Calculated properties

PBE gives the rocksalt lanthanum antimonide(110) surface (film thickness 11.4 Å) (remark: doubtful: it includes the strain energy of another functional's geometry) a surface energy of 0.93 J/m2.
PBEsol gives the Ir4ZnAlB4(110) surface (C2/m) (film thickness 8.5 Å) a surface energy of 2.67 J/m2.